Calculated properties

We ran HSE06 on r2SCAN geometries on an H atom (of a hydroxyl; nearest O at 0.975 and 2.06 Å; its O has Ga at 1.92 Å (which has 4 O), In at 2.22 Å (6 O)) at interstitial H (charge -1; as a hydroxyl; nearest metals Ga at 2.4 Å, Zn at 2.7 Å, In at 2.7 Å, Ga at 2.9 Å and Ga at 3.0 Å) in amorphous InGaZnO4 (remark: such values missed their lab check, which had only other elements; a learned potential made the glass; metals trap two of the electrons, and in HSE06 such forms are almost never as stable as charge +1; includes a lasting rearrangement of the glass) and found that its quadrupole coupling C_Q of ²H is 0.269 MHz and its field-gradient asymmetry η is 0.08.
When an H atom (neighbours In at 1.87 Å (which has 5 O), In at 1.91 Å (5 O); nearest O at 2.65 and 2.77 Å) at interstitial H (charge -1; as H on metal; nearest metals In at 1.9 Å, In at 1.9 Å, Zn at 3.5 Å, Zn at 3.5 Å and In at 3.6 Å) in amorphous indium gallium zinc oxide with an atomic ratio of In:Ga:Zn = 4:2:3 is calculated with HSE06 on r2SCAN geometries (remark: such values missed their lab check, which had only other elements; a learned potential made the glass; usually not the lowest form at this charge; includes a lasting rearrangement of the glass), the quadrupole coupling C_Q of ²H is 0.071 MHz and the field-gradient asymmetry η is 0.13.